Simulation summary

An O atom (bonded to 1 In, 1 Ga and 2 Zn at 1.84 to 2.46 Å) in amorphous InGaZnO<sub>4</sub> quenched at 270 K/ps (no defects, quench #2) was studied in r²SCAN with semicore states (remark: such values missed their lab check; a learned potential made the glass), where its quadrupole coupling C_Q of ¹⁷O equals 2.94 MHz.